Calculated properties

Lu2CS (P63/mmc) / PET-MAD-S 1.6 (machine-learned potential) / bulk modulus 113 GPa
Ag3Cu2 (#12) / PET-OMAD-S (machine-learned potential) / bulk modulus 129 GPa